Simulation summary

We ran r²SCAN ΔSCF on a defect pair of a tin dopant on a gallium site and a magnesium dopant on a gallium site (Sn_Ga–Mg_Ga) in ZB GaAs (charge 0, atom: Mg with 4 As at 2.53 to 2.55 Å, part of the defect) (remark: such values missed their lab check, which had only other elements; one k-point can split like atoms by about 0.3 eV; the frozen core may make Mg's shifts 10 to 20% too large) and found that its Mg 2p binding energy minus that of magnesium substituting for gallium in charge state -1 is 0.27 eV, its initial-state term of ΔE_B(Mg 2p) (reference: Mg on the Ga site, defect charge -1) is 0.27 eV and its final-state contribution to the Mg 2p core-level shift relative to Mg on the Ga site in charge state -1 is 0.00 eV.